PET-OMat-S (machine-learned potential) gives Ni3CoFe3 (No. 8) an E_f of 0.0 eV per atom.
PBE+U predicts that Mn2K2RbO4 (No. 63) has an E_f of -1.7 eV per atom.
r²SCAN gives Cu6SeS5 (Cm) an E_f of -0.3 eV per atom.
SevenNet-0+D3(BJ) (machine-learned potential) predicts that zinc germanate (No. 122) has an E_f of -1.6 eV per atom.
vdW-DF2 predicts that AlRbH4 (No. 119) (remark: doubtful: it includes the strain energy of another functional's geometry) has an E_f of -0.5 eV per atom.
r²SCAN predicts that H2Hg2SiO5 (No. 44) has an E_f of -1.3 eV per atom.
GGA-PBEsol predicts that TaLaPb2O6 (No. 12) has an E_f of -2.4 eV per atom.
PW91 gives Pb2TiZrO6 (I4mm) (remark: doubtful: it includes the strain energy of another functional's geometry) an E_f of -2.4 eV per atom.